{"formula": "low-density amorphous structure of InGaZnO4 at 5.53 grams per cubic centimetre", "case": "O atom (of a hydroxyl; neighbours In at 2.06 Å (which has 5 O), In at 2.10 Å (6 O); H at 0.988 Å; 0.99 Å from the defect) at interstitial H (charge +1; as a hydroxyl; nearest metals In at 2.6 Å, In at 2.6 Å, Ga at 2.8 Å, Zn at 3.1 Å and In at 3.1 Å)", "xc": "HSE06 on r²SCAN geometries", "remark": "such values missed their lab check; a learned potential made the glass; includes a lasting rearrangement of the glass; the sign means little, as η is near 1", "C_Q(¹⁷O) [MHz]": 6.28, "quadrupole asymmetry parameter η": 0.75}